Simulation summary

Within PBEsol, BaZn2AlGe (I4mm) is found to have a lowest optical-branch frequency at the BZ center (negative for an imaginary mode) of 65.94 1/cm.
Within PET-OMAD-S (machine-learned potential), Ga3Al2N2P3 (Cm) is found to have a lowest optical-branch frequency at the BZ center (negative for an imaginary mode) of 92.24 1/cm.
Within PET-MAD-S 1.6 (machine-learned potential), PtCu6 (R-3m) is found to have a lowest optical-branch frequency at the BZ center (negative for an imaginary mode) of 87.02 1/cm.
Mg5Sn2 (Ibam) was studied in PBEsol, where its lowest optical-branch frequency at the BZ center (negative for an imaginary mode) equals 34.36 1/cm.
Within PET-OMat-S (machine-learned potential), TlMnAsI6 (P312) is found to have a lowest optical-branch frequency at the BZ center (negative for an imaginary mode) of 22.66 1/cm.
Within LDA, HfTiN2 (I41/amd) is found to have a lowest optical-branch frequency at the BZ center (negative for an imaginary mode) of 146.3 1/cm.
CdZn3Se2Te2 (R3m) was studied in Stillinger-Weber (force field), where its lowest optical-branch frequency at the BZ center (negative for an imaginary mode) equals 41.69 1/cm.
Within PBEsol, Ti2Pt3Zn2 (R-3m) is found to have a lowest optical-branch frequency at the BZ center (negative for an imaginary mode) of 61.47 1/cm.